Calculated properties

C$_6$H$_4$BCl$_3$N$_2$Se (C2/m, no. 12) (P = 6 GPa) was studied in r2SCAN+rVV10, where its directionally averaged hole effective mass (harmonic mean) equals 1.346 m_0.
Within DFT-r2SCAN, 3R-ScAgO$_2$ is found to have a directionally averaged hole effective mass (harmonic mean) of 0.723 m_0, an arithmetic mean of the Voigt and Reuss shear moduli of 39.66 GPa, a Hill-averaged Young's modulus of 108.5 GPa, a single-crystal elastic constant C11 of 217.2 GPa and a single-crystal elastic constant C12 of 69.25 GPa.
C$_{10}$H$_{10}$Cl$_2$HgN$_6$O$_2$ (P-1, no. 2) (P = 3 GPa) was studied in r2SCAN+D3(BJ), where its directionally averaged hole effective mass (harmonic mean) equals 1.439 m_0.
ordered Cd$_{0.4}$Mg$_{0.6}$S$_{0.6}$Se$_{0.4}$ (Imm2, no. 44) (+1.6% (010) biaxial strain, out-of-plane dimension fixed) was studied in optB88-vdW, where its directionally averaged hole effective mass (harmonic mean) equals 0.504 m_0.
SnS2 (R-3m) (at 3 GPa) was studied in r2SCAN+D3(BJ), where its directionally averaged hole effective mass (harmonic mean) equals 0.623 m_0.
CuSrSeF (P4/nmm, no. 129) was studied in PBEsol+D3(BJ) (remark: doubtful), where its directionally averaged hole effective mass (harmonic mean) equals 0.607 m_0.
Within DFT-r2SCAN, a 2D form of ordered SnSe$_{0.5}$Te$_{0.5}$ (under an in-plane biaxial strain of +2%) is found to have a directionally averaged hole effective mass (harmonic mean) of 0.343 m_0, a strain energy of 5.177 meV per atom and an avg. in-plane σ$_{2D}$ (tension > 0) of 0.780 N/m.
WV$_2$O$_8$ (Cmm2, no. 35) (ε$_{biax}$ = +1% in the (001) plane) was studied in DFT-PBEsol, where its directionally averaged hole effective mass (harmonic mean) equals 1.911 m_0, its strain energy equals 3.000 meV per atom and its direction-averaged in-plane stress σ$_{ip}$ (positive for tension) equals 4.037 GPa.
Within SCAN+rVV10, ordered Ga$_{0.75}$Al$_{0.25}$P$_{0.25}$As$_{0.75}$ (P3m1, no. 156) is found to have a directionally averaged hole effective mass (harmonic mean) of 0.181 m_0.
Within DFT-PBEsol, PbGe$_3$S$_2$Te$_2$ (R-3m, no. 166) (remark: doubtful: the gap is so narrow that the bands may be inverted) is found to have a directionally averaged hole effective mass (harmonic mean) of 0.058 m_0.
Within DFT-r2SCAN, ordered Mg$_{0.5}$Zn$_{0.5}$PbP$_2$O$_8$ (C2/m, no. 12) is found to have a directionally averaged hole effective mass (harmonic mean) of 2.054 m_0.
Within DFT-r2SCAN, ilmenite NiTiO3 (R-3) (at 8 GPa) is found to have a directionally averaged hole effective mass (harmonic mean) of 1.544 m_0 and a maximum local spin moment of 1.628 μ_B. As measured, NiTiO3 (R-3) at ambient pressure has an ordered moment of 2.3 μB (for Ni, neutron diffraction).
Within OFR2, AgNCO (R3m, no. 160) is found to have a directionally averaged hole effective mass (harmonic mean) of 1.165 m_0.
Zn$_5$PbS$_5$Se (P3m1, no. 156) (lattice parameters set to HgZn$_5$S$_5$Se values) was studied in DFT-PBEsol, where its directionally averaged hole effective mass (harmonic mean) equals 0.617 m_0.
Within DFT-r2SCAN, KAg2PSe4 (I222, no. 23) is found to have a directionally averaged hole effective mass (harmonic mean) of 0.371 m_0.
ordered Ag$_2$HgSi$_{0.5}$Ge$_{0.5}$Se$_2$Te$_2$ (C2, no. 5) was studied in DFT-r2SCAN, where its directionally averaged hole effective mass (harmonic mean) equals 0.151 m_0.
Within WC, BiKSTe (R3m, no. 160) (remark: doubtful) is found to have a directionally averaged hole effective mass (harmonic mean) of 0.336 m_0.
Within HSE06+D3, hexachlorobenzene (C$_6$Cl$_6$) (remark: doubtful) is found to have a directionally averaged hole effective mass (harmonic mean) of 3.524 m_0.
Within GLLB-SC, scheelite-type strontium molybdate (I4$_1$/a, no. 88) (P = 12 GPa) (remark: doubtful) is found to have a directionally averaged hole effective mass (harmonic mean) of 3.039 m_0.
ordered Mg$_{0.4}$Zn$_{0.6}$S$_{0.4}$Se$_{0.6}$ (Imm2, no. 44) was studied in vdW-DF2, where its directionally averaged hole effective mass (harmonic mean) equals 0.476 m_0.
Within DFT-r2SCAN, HfMnCu$_2$S$_4$ (I-42m, no. 121) (+2% (010) biaxial strain, out-of-plane dimension fixed) is found to have a directionally averaged hole effective mass (harmonic mean) of 1.466 m_0, a maximum local spin moment of 4.339 μ_B, a strain energy of 8.069 meV per atom and a direction-averaged in-plane stress σ$_{ip}$ (positive for tension) of 3.079 GPa.
Al$_2$Se$_3$S$_2$ (Cm, no. 8) (+2% strain along the [010] axis, no transverse cell relaxation) was studied in DFT-PBEsol, where its directionally averaged hole effective mass (harmonic mean) equals 1.483 m_0, its strain energy equals 2.566 meV per atom and its axial stress under uniaxial loading (tensile positive) equals 2.124 GPa.
Within rSCAN, As$_4$GeS$_8$ (F-43m, no. 216) is found to have a directionally averaged hole effective mass (harmonic mean) of 0.664 m_0 and a median optical transition energy of 3.775 eV.
BaSeCl (C2/m, no. 12) (lattice parameters set to BaSCl values) was studied in DFT-PBEsol (remark: doubtful), where its directionally averaged hole effective mass (harmonic mean) equals 1.285 m_0.